{"formula": "Cd2HgO3 (11-20)", "sg": "R-3m", "case": "5.1 Å film", "xc": "PBEsol", "conduction band minimum below the vacuum level [eV]": 4.73}
{"formula": "C11b Ti2Pd", "case": "Y on the Pd site, 1 in 9", "xc": "SOGGA11", "remark": "doubtful: it includes the strain energy of another functional's geometry", "substitution energy E_sub [eV]": 3.04}
{"formula": "RbHgTlCl6 (11-20)", "sg": "P312", "case": "10.2 Å film", "xc": "PBEsol", "mean nearest-neighbor separation [Å]": 2.573, "vertical distance between the film's topmost and bottommost nuclei [Å]": 9.938, "shortest nearest-neighbor distance [Å]": 2.334}
{"formula": "Hf3N4", "sg": "R-3m", "case": "(10-11) surface, 14.6 Å film", "xc": "HSE03", "conduction band minimum below the vacuum level [eV]": 4.04}